At the TASK level, ErMnO3 (Pnma) shows a largest on-site spin moment of 3.817 μB.
According to DFT (r2SCAN), Al5Cu2Ni2Ru (Amm2) has a density of electronic states g(E) within roughly 0.4 eV on either side of the Fermi level of 0.286 states/eV per atom, a VRH shear modulus G of 80.25 GPa, a Hill Young's modulus EH of 207.9 GPa, a Poisson's ratio νH in the Hill approximation of 0.295, a longitudinal wave speed cL in a polycrystal of 6.578 km/s and a vt (polycrystal) of 3.545 km/s.